Computed values

formula; system; method; remark; result
Ru(0001) (clean surface); "reaction Ta(NtBu)(NMe2)3 → C10H26N4Ta* + H* (by C-H scission; Ta(NtBu)(NMe2)3 = (tert-butylimido)tris(dimethylamido)tantalum), lateral cell area: 1.01 nm²"; r2SCAN+rVV10; crowded by its periodic images; "d_TS(C–H) of the bond cleaved in the reaction 1.50 Å; lower limit on the imaginary-mode wavenumber at the TS 960 cm⁻¹; zero-point energy difference between the transition state and the separated reactants -0.17 eV"
adsorbate-free Co(0001) surface; ordered monolayer of the phosphonic acid C11H25O3P (R-PO(OH)2 → RPO3H* + ½ H2, R = undecyl), 4.76 molecules/nm², 1 per cell; rev-vdW-DF2; not checked against measurements; "energy of reaction per attached molecule starting from the unfunctionalised substrate and the gas (negative if downhill) -2.57 eV; areal reaction energy ΔE/A (uncoated surface and gas as reference, ΔE < 0 favorable) -12.2 eV/nm²; work function Φ of the uncoated substrate 5.23 eV"